* orthorhombic CHf2N5Zr4 [Pmmm], neutral C on the N site (C_N) (site 2 of 3), 48 atoms/cell: rev-vdW-DF2 DOS within ~0.4 eV of EF 0.298 states/eV per atom
* rhombohedral Al2Co3Mo3 [R32], Si dopant on an Al site (Si_Al), 1-in-8 replacement: HSE06 DOS within ~0.4 eV of EF 0.628 states/eV per atom
* monoclinic In2Pd8Zn [C2/m]: PBEsol DOS within ~0.4 eV of EF 0.504 states/eV per atom, polycrystalline shear modulus in the Voigt-Reuss-Hill approximation 48.78 GPa, Hill-averaged Young's modulus 133.5 GPa, Hill-averaged Poisson ratio 0.368, longitudinal sound speed in the polycrystalline material 4.550 km s⁻¹, transverse acoustic velocity vT in polycrystalline form 2.077 km s⁻¹
* Zn3InFeO6 [R3m]: PBEsol (remark: not the ground state) DOS within ~0.4 eV of EF 0.255 states/eV per atom, electron spin polarization in an energy window around EF -67.07 %, max. atomic spin moment ms 2.328 μ_B
* monoclinic Ag9Ga2Sn16 [Cm], near configuration: optPBE-vdW DOS within ~0.4 eV of EF 0.404 states/eV per atom
* trigonal CNNbTa [P3m1], O dopant on a N site (O_N) (site 3 of 3), 1-in-12 replacement: r²SCAN DOS within ~0.4 eV of EF 0.352 states/eV per atom
* orthorhombic N4Ta2TiZr [Pmm2]: PBEsol DOS within ~0.4 eV of EF 0.364 states/eV per atom
* orthorhombic Ag3Au13 [Amm2], neutral Au monovacancy (V_Au) (site 1 of 7), 32 atoms/cell: MS0 DOS within ~0.4 eV of EF 0.275 states/eV per atom
* Pt5S5Se3Te2 [P3m1], neutral S-on-Pt antisite (site 3 of 5), 45-atom cell: r²SCAN DOS within ~0.4 eV of EF 0.257 states/eV per atom
* hexagonal Co2Cu3Ti3 [P-62m]: TASK DOS within ~0.4 eV of EF 0.566 states/eV per atom
* trigonal C5MoSi3Ti [P3m1]: SG4 DOS within ~0.4 eV of EF 0.339 states/eV per atom
* hexagonal NP2W3 [P-62c]: vdW-DF2 DOS within ~0.4 eV of EF 0.495 states/eV per atom
* Hf2V3Fe [R-3m], neutral Hf-on-Fe antisite, 24-atom cell: optB88-vdW DOS within ~0.4 eV of EF 1.106 states/eV per atom
* Mo2C [P-31m]: rVV10 DOS within ~0.4 eV of EF 0.644 states/eV per atom
* Mg2Pd5P2 [P4/mmm]: HISS DOS within ~0.4 eV of EF 0.174 states/eV per atom
* tetragonal AgCaCu4 [I-4m2]: vdW-DF2 DOS within ~0.4 eV of EF 0.401 states/eV per atom